First-principles data

Compound	Space group	Case	Theory	Remark	Result
CuSbSe	No. 62	point defect Sb_Se (q = 0), 24-atom simulation cell, with respect to the elemental phases	DFT-r2SCAN	-	E_form 0.96 eV
NaClF₂	No. 166	-	DFT-HSE06	doubtful: it includes the strain energy of another functional's geometry	E_f -1.62 eV atom⁻¹